DFT results

hydrogen-free silicon oxycarbide glass with 9 atomic percent carbon (simulated as Si42C10O64), reaction Si-C + CH3OH → Si-OCH3 + H-C of one molecule with one Si-C bond, at one 1.92 Å bond picked as typical, with the attacked Si bonded to 2 O and 2 C, and the leaving C to 4 Si at angles of 100°, 110° and 113° to the bond
functional: r²SCAN+rVV10
remark: this method missed its lab check on reaction energies; the glass is a bond-switching model
E(product) − E(empty glass) − E(free molecule): 1.78 eV

Cl-transfer step from adsorbed BHCl to the Rh(100) surface, BHCl* → BH* + Cl*
functional: r²SCAN+rVV10//rev-vdW-DF2
remark: not checked against measurements
reaction energy E_rxn, non-interacting separate adsorbates: -1.55 eV